Calculated properties

HSE06 run on CuAlTeS [I2₁2₁2₁] finished: atomic volume = 23 Å3/atom
r2SCAN run on Sr5Bi2O2 [Ima2] finished: atomic volume = 30 Å3/atom